First-principles data

ZnPdO3 (space group P-31c) by r²SCAN+rVV10 => theoretical density 6.92 g/cc, decomposition energy (negative if stable) 51 meV per atom, atomization energy per atom 3.90 eV atom⁻¹
HfTa4WGa4 (space group P4/m) by r²SCAN+rVV10 => theoretical density 13.84 g/cc, decomposition energy (negative if stable) 70 meV per atom, atomization energy per atom 6.35 eV atom⁻¹, total density of states (TDOS) at EF 0.28 per eV per atom
CoTe2 (space group Pnma) by r2SCAN meta-GGA => theoretical density 7.80 g/cc, decomposition energy (negative if stable) 39 meV per atom, atomization energy per atom 3.22 eV atom⁻¹, total density of states (TDOS) at EF 0.58 per eV per atom [observed: CoTe2 (marcasite, Pnnm): density 8 g/cm³ (from X-ray cell), cohesive energy 3.1 eV per atom (atomization enthalpy at 298 K, emf cell)]
Bi2FeAlO6 (space group P21) by r2SCAN meta-GGA => theoretical density 7.76 g/cc, decomposition energy (negative if stable) 44 meV per atom, atomization energy per atom 4.84 eV atom⁻¹
wurtzite aluminum antimonide by r2SCAN meta-GGA => theoretical density 4.19 g/cc, decomposition energy (negative if stable) 8 meV per atom, atomization energy per atom 3.33 eV atom⁻¹ [observed: AlSb (ZnS type, F-43m): cohesive energy 160 kcal/mol (atomization enthalpy at 298 K, thermochemical cycle); AlSb (sphalerite, F-43m): density 4.218 g/cm³]
LuTiO3 perovskite by r²SCAN+U => theoretical density 7.97 g/cc, decomposition energy (negative if stable) -10 meV per atom
CaAl2C2 (space group P-3m1) by r2SCAN meta-GGA => theoretical density 3.02 g/cc, decomposition energy (negative if stable) -87 meV per atom, atomization energy per atom 5.25 eV atom⁻¹
Ga8Ge2As8H9Cl8F (space group P3m1) by r²SCAN+rVV10 => theoretical density 3.58 g/cc, decomposition energy (negative if stable) 48 meV per atom, atomization energy per atom 3.06 eV atom⁻¹